N on O's site near the interface of amorphous SiO2 on amorphous InGaZnO4, 3.0 Å into the amorphous InGaZnO4 from interface 1, at a site bonded to 1 Ga + 1 In + 2 Zn by HSE06 hybrid DFT (remark: one site in one model; a metastable level; includes a wider rearrangement of the stack; not converged with the cell's size; its depth differs with its charge; this method missed its lab check) → transition level above valence band of amorphous InGaZnO4 (+2/+1) 1.24 eV, transition level below conduction band of amorphous InGaZnO4 (+2/+1) 1.39 eV, transition level above valence band of amorphous SiO2 (+2/+1) 1.61 eV, transition level below conduction band of amorphous SiO2 (+2/+1) 5.86 eV
an O vacancy with added S near the interface of amorphous Al2O3 on amorphous InGaZnO4, 0.2 Å into the amorphous InGaZnO4 from interface 1 by TASK (remark: one site in one model; the passivant doesn't stay bonded at the defect; the defect moves or rebonds away from this site; includes a wider rearrangement of the stack; an unsure charge correction; its depth differs with its charge; the same calculation in HSE06 missed its lab check) → transition level above valence band of amorphous InGaZnO4 (+6/+4) 1.20 eV